Calculated properties

compound; symmetry; functional; result; lab value
In(SeH)Se; Cc; r²SCAN; "ρ 4.51 g cm⁻³; decomposition energy ΔEd (compound minus competing phases) 22 meV per atom; cohesive energy Ec 2.86 eV per atom"; -
Ti2Ge; P4/nmm; r²SCAN; "ρ 5.70 g cm⁻³; decomposition energy ΔEd (compound minus competing phases) 25 meV per atom; cohesive energy Ec 5.06 eV per atom; DOS at EF 0.66 per eV per atom"; -
ZnSe; P-3m1; r²SCAN+rVV10; "ρ 4.31 g cm⁻³; decomposition energy ΔEd (compound minus competing phases) 117 meV per atom; cohesive energy Ec 2.90 eV per atom"; "ZnSe (F-43m): cohesive energy 2.58 eV per atom (heats of formation); ZnSe (zincblende, F-43m): density 5.27 g/cm³"
ordered Mg0.75Zn0.25Te0.25Se0.75; P3m1; r²SCAN+rVV10; "ρ 3.91 g cm⁻³; decomposition energy ΔEd (compound minus competing phases) 29 meV per atom; cohesive energy Ec 3.43 eV per atom"; -
ScTi3S6; P-1; r²SCAN; "ρ 3.29 g cm⁻³; decomposition energy ΔEd (compound minus competing phases) 29 meV per atom; cohesive energy Ec 5.33 eV per atom; DOS at EF 0.19 per eV per atom"; -
Ba2NiNbO6; P6_3/mmc; r²SCAN+U; "ρ 6.53 g cm⁻³; decomposition energy ΔEd (compound minus competing phases) 19 meV per atom"; -
MgB7; Imma; r²SCAN+rVV10; "ρ 2.64 g cm⁻³; decomposition energy ΔEd (compound minus competing phases) -32 meV per atom; cohesive energy Ec 5.90 eV per atom"; density 2.59 g/cm³ (MgAlB14 type, powder)
CsIn2SbTe2; P-4m2; r²SCAN+rVV10; "ρ 5.36 g cm⁻³; decomposition energy ΔEd (compound minus competing phases) 30 meV per atom; cohesive energy Ec 2.96 eV per atom"; -